r2SCAN meta-GGA gives C on N's site in wurtzite AlN (P63mc) (charge +4, Cs symmetry) a bond length r(C–N) in the defect centre of 1.295 Å and a net spin magnetic moment of 1 μB. r2SCAN+rVV10 predicts that a C atom (in C4H12NSi; bonded to N and 3 C) of the adsorbed product of the step SiH2(NHtBu)2 → SiH2(NHtBu)* + NHtBu* on bare TiN(100) (coverage 0.86 per nm²) (remark: the program warned about the relaxation's electronic state; the product may have lower forms) has a d(C–N) of 1.49 Å, a length of the shortest carbon–carbon bond of 1.52 Å, a d_max(C–C) of 1.53 Å and a vertical offset Δz from the highest non-H atom of the pre-adsorption surface of 3.4 Å. RPBE at r2SCAN's lattice predicts that N incorporated on the O sublattice neighboring C incorporated on the O sublattice in monoclinic ZrO₂ (P2₁/c, No. 14) (charge state +1, 3-fold coordinated O site, C1 symmetry) has a bond length r(C–N) in the defect centre of 1.286 Å. r2SCAN+rVV10 gives a C atom (in C12H31MoN4, which has no bond to the surface; bonded to N and 3 C; one of 2 alike) of reacted Mo(NtBu)2(NMe2)2 (turned into C12H31MoN4 (with H from the slab, with no bond to the surface)) on 1 ML H(fcc)/Ru(0001) (areal coverage of 0.63 per square nanometer) (remark: other products may be lower) a d(C–N) of 1.45 Å, a carbon–carbon bond length of 1.53 Å and a vertical offset Δz from the highest non-H atom of the pre-adsorption surface of 4.7 Å. HSE06 hybrid DFT gives a substitutional N dopant neighboring a substitutional C dopant in Ge (defect charge -3, point-group symmetry C1, measured lattice constants) a C-N bond distance at the defect in the 64-site cell with one k-point of 1.232 Å.